Calculated properties

rutile (titanium dioxide), H-H pair (H_i–H_i), charge 0, spin 1, about C1 symmetry, nucleus: O with 3 Ti at 1.87 to 2.03 Å, 7.12 Å from the atom with the most spin by DD-PBE0 on HSE06 geometries → ¹⁷O hyperfine coupling (A_xx + A_yy + A_zz)/3 2.67 MHz, electron–nuclear dipolar coupling constant T for ¹⁷O (A∥ = A_iso + 2T) -1.27 MHz, net unpaired spin inside the atomic Voronoi polyhedron 0.013 electrons
platinum [Fm-3m], B step (close-packed, with a triangular microfacet) on the (111) surface, Pt atom coordinated by 11 atoms within 3.32 Å, non-reconstructed (331) vicinal with single-height steps separating terraces of width 5.6 Å by DFT (PBEsol) → outward displacement from the bulk position normal to the vicinal surface 0.12 Å, average relative bond-length change Δd/d_bulk 0.0 %, occupied d-band center relative to the Fermi level -3.22 eV
C_Si + H near the 4H-SiC/SiO2 interface (polar faces), 6.4 Å from the SiO2/4H-SiC(000-1) C-face interface (interface 2), on the 4H-SiC side by HSE06 hybrid DFT (remark: one site in one model; the passivant doesn't stay bonded at the defect; not checked against measurements) → passivation energy (negative if exothermic) relative to molecular H2, for E_F at the 4H-SiC mid-gap 0.69 eV
HZO [Pc], Al-Si pair (AlHf–SiHf), polar orthorhombic phase, Hf and Zr in alternate (001) planes, charge 0, spin 1/2, about C1 symmetry, nucleus: Zr with 7 O at 2.05 to 2.32 Å, 3.44 Å from the atom with the most spin by DD-PBE0 on HSE06 geometries (remark: a lower, rearranged state exists) → C_Q(⁹¹Zr) -22.7 MHz, net unpaired spin inside the atomic Voronoi polyhedron -0.001 electrons
BaTiO3-based perovskite alloy with 2 Bi on the Ba sublattice and 2 Sc on the Ti sublattice per 8 formula units, stress-free monoclinic Cm structure, one SQS configuration by DFT (PBEsol) (remark: not checked against measurements) → lowest zone-centre optical mode frequency (40-atom cell, LO–TO splitting neglected) 44 cm⁻¹, ω_max(Γ) (optical modes, 40-atom cell, no LO-TO splitting) 783 cm⁻¹
zinc-blende GaAs [F-43m], Te on As's site next to a vacancy of As, net spin 1 μB at charge +1 and 0 μB at charge 0 by r2SCAN meta-GGA (remark: one charge is never the lowest (negative U); this method missed its lab check) → charge-state transition level (+1/0) referenced to the VBM 0.19 eV, charge-state transition level (+1/0) under the CBM 0.77 eV
HfAl2O5 in non-crystalline form, reaction Al-O + H2 → Al-H + H-O of one molecule with one Al-O bond, one typical bond, r = 1.82 Å, θ(Al–O–Al) = 98°/132° to it, nearest neighbors of attacked Al: 5 O, of leaving O: 3 Al by r2SCAN on r2SCAN+rVV10 geometries (remark: not checked against measurements; a learned potential made the glass; other bonds change too; the search is unsure in glasses with a metal) → E(pre-reaction complex) − E(empty glass) − E(free molecule) 1.25 eV
amorphous Ga-Zn oxide (Ga:Zn = 2:1), O atom (bonded to 3 Ga and 1 Zn; 3.71 Å from the defect) at an O vacancy with one H 3.5 Å away (charge -1; as H on metal; the missing O was bonded to 2 Ga and 1 Zn; the metals nearest to the vacant site are Ga at 1.3 Å, Ga at 1.8 Å, Zn at 2.1 Å, Ga at 3.2 Å and Ga at 3.5 Å) by LAK on r2SCAN geometries (remark: such values missed their lab check; a learned potential made the glass; metals trap two of the electrons) → ¹⁷O quadrupolar coupling constant C_Q 3.26 MHz